Simulation summary

crystal  space group  case  theory  remark  result
bare (100) surface of TiN  -  ordered monolayer of the carboxylic acid C12H25NO2 (R-COOH → RCOO* + ½ H2, R = 11-aminoundecyl), 1-molecule cell, 3.74 molecules/nm²  rev-vdW-DF2  not checked against measurements  ΔE_rxn per molecule (vs uncoated surface + gas, negative if favourable) -3.23 eV; grafting energy per unit area from the vapour onto the ungrafted surface (negative = favourable) -12.1 eV/nm²; substrate work function before coating 3.20 eV
(2×1)-reconstructed Si(100) surface with each dimer atom capped by one Cl  -  surface Cl atom (bonded to Si of the adsorbate; 1.7 Å above the adsorbate-free surface's top heavy atom) beside reacted SiH2 (turned into ClH2Si (with Cl from the slab, on Si)), adsorption density 0.85 nm⁻²  PBEsol ΔSCF on r2SCAN+rVV10 geometries  its lab check passed, but had no case like this; other products may be lower  Cl 2p3/2 BE (vs. E_vac of the adsorbate-free surface, one-point calibration to experiment) 204.75 eV
amorphous InZnO_x (In/Zn = 1/5)  -  O atom (bonded to 4 Zn; 3.76 Å from the defect) at interstitial H (charge +1; as a hydroxyl; nearest metals Zn at 2.3 Å, Zn at 2.4 Å, In at 2.5 Å, In at 2.7 Å and Zn at 2.9 Å)  HSE06 on r2SCAN geometries  such values missed their lab check; a learned potential made the glass  electric quadrupole coupling constant C_Q of the O-17 nucleus -1.96 MHz
ZB InAs  -  niobium dopant on an indium site, q = +1, S = 1/2, n_def = 1 × 10²⁰ cm⁻³, no scattering by free electrons or holes  r2SCAN + T-matrix and Boltzmann transport  this method missed its lab check on dopants that give free carriers; the defect's scattering is probably a little low; leaves out scattering by the defect's spin or reorientation; the host's gap nearly or wholly closes in this functional; sensitive to a small gap between the defect's levels  phonon thermal conductivity degradation (T = 300 K) 38 %; excess thermal resistivity at 300 K 26 m K/kW
magnesium zinc selenide (MgZn7Se8)  F-43m  carbon dopant on a zinc site, ordered alloy, 24g site, 4 Se neighbours at a mean 2.46 Å  r²SCAN  -  Bader charge of the C atom in charge state +2 -0.39 e; Bader charge of the C atom in charge state +1 -0.42 e; Bader charge of the C atom in charge state 0 -0.15 e; Bader charge of the C atom in charge state -1 -0.59 e
the gas-phase silylation Rh(acac)(cod) + SiHCl3 → Rh(SiCl3)(cod) + Hacac  -  Hacac: acetylacetone (enol), acac: acetylacetonate, cod: 1,5-cyclooctadiene  ωB97X-D3(BJ)  -  TS entropy at 298 K and 1 bar relative to separated reactants (singlet pathway, step 1 of 2) -189.4 J/(mol K); ΔE_ZPE (separated reactants → transition state of singlet step 1 of 2) 3.6 kJ mol⁻¹
wurtzite AlN  P63mc  zirconium-sulfur pair (Zr_{Al}–S_{N}), charge +1, spin 1/2, about Cs symmetry, nucleus: Zr with 4 N at 2.04 to 2.42 Å and 1 S at 2.44 Å, part of the defect and with the most spin  r2SCAN on HSE06 geometries  hardly checked against measurements for such a metal; the orbital term is left out, and may be large; the isotropic part lacks core polarization; in a test radical the isotropic part was over 25% off the all-electron value  ⁹¹Zr anisotropic hyperfine coupling constant b (A∥ = a + 2b) 15.5 MHz
initially bare amorphous HfO2, then modified (O replaced by 2 Cl: 7.5 per nm²)  -  recoil ejection of HfCl4 from the surface, kick along the outward normal to the group HfCl4 as a whole with ligands that it shared with its neighbours, which has 2 Hf-Cl and 1 Cl-Hf bonds to the surface and whose Hf lies 1.39 Å below the highest atom, 1.19 nm² cell at 0 K  r2SCAN+rVV10 on r2SCAN geometries  not checked against measurements; a learned potential made the glass  energy to remove a neutral HfCl4 fragment to infinity without any relaxation 4.27 eV